{"formula": "α-cristobalite SiO2(101) surface with a single-silanol density of 4.9 nm⁻²", "case": "reaction O-VCl3* + NH3 → O-VCl2(NH2)* + HCl (co-reactant's ligand exchange; following O-H* + VCl4 → O-VCl3* + HCl; the grafted V is bonded to one O and one OH of the surface), cell cross-section 1.63 nm² parallel to the surface", "xc": "HSE06-D3(BJ)//r2SCAN+rVV10 with a ωB97M-V cluster correction", "remark": "not checked against measurements", "adsorption energy before reaction (negative if bound) [eV]": -1.32, "reaction energy (from the separated reactants to the separated products) [eV]": 0.49, "reaction energy (from the separated reactants to the adsorbed products, before desorption) [eV]": 0.27, "desorption energy of the gaseous product [eV]": 0.22}